| Crystal | System | Theory | Remark | Result |
|---|---|---|---|---|
| the reaction iPr-amd* + CH3OH* → HiPr-amd* + CH3O* on Co(0001) | HiPr-amd: N,N'-diisopropylacetamidine, iPr-amd: N,N'-diisopropylacetamidinate | optB88-vdW//rev-vdW-DF2 | the same calculation in rev-vdW-DF2 missed its lab check | activation energy relative to the separately adsorbed reactants 0.42 eV |
| CH3C(CH2)OH on Al/Rh-terminated RhAl(110) | - | r²SCAN+rVV10//rev-vdW-DF2 | the same calculation in rev-vdW-DF2 missed its lab check on binding energies | ΔG of adsorption at 200 °C and a pressure of 10 Pa, harmonic adsorbate model 0.06 eV; ΔG of adsorption at 300 °C and a pressure of 10 Pa, harmonic adsorbate model 0.33 eV; ΔG of adsorption at 400 °C and a pressure of 10 Pa, harmonic adsorbate model 0.60 eV |
| Mg–Al pair (neutral atoms, isolated) | lowest-lying state found, taken as positive with the positive pole at Al | scalar-relativistic r²SCAN | - | permanent dipole moment (PDM) at R = 0.35 Å 0.38 D; permanent dipole moment (PDM) at R = 0.4 Å 0.30 D; permanent dipole moment (PDM) at R = 0.45 Å 0.16 D; permanent dipole moment (PDM) at R = 0.5 Å 0.08 D; permanent dipole moment (PDM) at R = 0.6 Å -0.57 D; permanent dipole moment (PDM) at R = 0.7 Å -0.48 D |
| surface reaction SiC(CH3)(NCH3)2(ads) → Me-amd(ads) + Si(ads) on Ru(10-11) | Me-amd: N,N'-dimethylacetamidinate | harmonic transition-state theory on r²SCAN+rVV10//rev-vdW-DF2 | the same calculation in rev-vdW-DF2 missed its lab check on barriers | log10 k_fwd (s⁻¹) at 200 °C 11.4; log10 k_fwd (s⁻¹) at 300 °C 11.7; log10 k_fwd (s⁻¹) at 400 °C 11.9; common logarithm of the rate constant of the back reaction in s⁻¹ per site, at 300 °C and unit coverages -2.0 |